Calculated properties

Task: estimate the hybrid DFT (HSE06) result for Ba2STe (P4/mmm).
Answer: calculated band gap 2.53 eV

Q: What does DFT (r2SCAN) give for Ni6VTi (Cmmm)?
A: The lowest zone-centre optic mode frequency (negative when imaginary) is 136.3 cm⁻¹.

Task: estimate the PBE0 result for Al3InP2SbAs (Cm).
Answer: bulk modulus 72 GPa

Task: estimate the r²SCAN+rVV10 result for TiHf2Se6 (C2/m).
Answer: formation energy per atom -1.45 eV atom⁻¹

Q: What does DFT (PBEsol) give for Ca2ZnO3 (P-3m1)?
A: The Debye temperature from elastic constants is 469.5 K.

Task: estimate the DFT (PBEsol) result for Zn4HgMg3Te8 (P3m1).
Answer: calculated min. direct gap 0.601 eV

Q: What does hybrid DFT (HSE06) give for hexagonal CsMgCl3 (P63/mmc)?
A: The atomic volume is 29.3 Å³/atom.

Task: estimate the DFT (PBEsol) result for Pd2LaSrSb2 (P-3m1).
Answer: formation energy per atom -1.03 eV atom⁻¹